* gas-phase dissociative ionization e⁻ + c-C4H3F5 → C4H3F4 (SMILES F[C]1CC(F)C1(F)F) + F⁺ + 2 e⁻, parent molecule: 1,1,2,2,3-pentafluorocyclobutane: B2GP-PLYP-D3(BJ)//ωB97X-D3(BJ) (remark: this method's mean absolute error is over its lab check's limit) thermochemical threshold energy at 0 K 22.35 eV
* two-atom system of uncharged Sn and Au in free space, lowest electronic state found: scalar-relativistic r²SCAN energy of the next electron configuration found above the lowest (1.6 Å apart) 0.85 eV
* amorphous InGaZnO4 of low density (5.24 g/cm³), O atom (bonded to 1 In, 2 Ga and 1 Zn; 3.89 Å from the defect) at interstitial H (charge +1; as a hydroxyl; nearest metals Ga at 2.4 Å, Zn at 2.5 Å, In at 2.9 Å, Zn at 2.9 Å and Zn at 3.0 Å): r²SCAN (remark: not checked against measurements; a learned potential made the glass; includes a lasting rearrangement of the glass; without the cell's charged background, about 0.2 eV higher per unit of positive charge; with the core hole its sign may differ) initial-state O 1s binding-energy shift (relative to its element's mean in the defect-free film) 1.02 eV, initial-state O 1s binding-energy shift (relative to the same atom without the defect) 0.01 eV
* Si vacancy with added 2 H near the interface of HfO2/SiO2 on Si0.75Ge0.25(001) strained to Si, 3.1 Å into the Si0.75Ge0.25 from interface 1, the upper (001) face of Si0.75Ge0.25 against SiO2: HISS (remark: one site in one model; the defect moves or rebonds away from this site; an unsure charge correction; not checked against measurements) passivation reaction energy (negative if exothermic) exchanging atoms with H2 molecules (Fermi level at mid-gap of Si0.75Ge0.25) 1.34 eV